* transition state of the gas-phase abstraction Co(acac)2 + NH2 → Co(CH3C(O)CHC(CH2)O)(acac) + NH3, quintet path; acac: acetylacetonate: ωB97X-D3(BJ) distance between the C and H atoms of the bond being broken 1.29 Å, Mayer bond order of the scissile carbon–hydrogen bond 0.59, d(N–H) of the forming bond 1.31 Å, N–H Mayer bond order (forming bond) 0.48
* transition state of the gas-phase abstraction Ir(acac)3 + OH → Ir(CH3C(O)CHC(CH2)O)(acac)2 + H2O, doublet path; acac: acetylacetonate: ωB97X-D3(BJ) distance between the C and H atoms of the bond being broken 1.23 Å, Mayer bond order of the scissile carbon–hydrogen bond 0.67, d(O–H) of the forming bond 1.32 Å, O–H Mayer bond order (forming bond) 0.36
* transition state of the gas-phase abstraction Sc(acac)3 + H → Sc(CH3C(O)CHC(CH2)O)(acac)2 + H2, doublet path; acac: acetylacetonate: ωB97X-D3(BJ) distance between the C and H atoms of the bond being broken 1.32 Å, Mayer bond order of the scissile carbon–hydrogen bond 0.51, incipient H–H bond length 0.96 Å, Mayer bond order of the nascent H–H bond 0.48
* reactant complex of the gas-phase abstraction Mo(PhMe)2 + H → Mo(cyclo[C(CH2)CHCHCHCHCH])(PhMe) + H2, doublet spin state: ωB97X-D3(BJ) length of the C–H bond that is cleaved in the reaction 1.10 Å, bond order (Mayer) of the C–H bond broken on going from reactants to products 0.96, interatomic distance for the H-H bond made in the reaction 5.10 Å, MBO(H–H) for the bond made in the reaction 0.00
* transition state of the gas-phase abstraction reaction between Sn(CH3)4 and CF3 to give Sn(CH2)(CH3)3 and CHF3, doublet PES: ωB97X-D3(BJ) distance between the C and H atoms of the bond being broken 1.30 Å, Mayer bond order of the scissile carbon–hydrogen bond 0.59, d(C–H) of the forming bond 1.39 Å, C–H Mayer bond order (forming bond) 0.46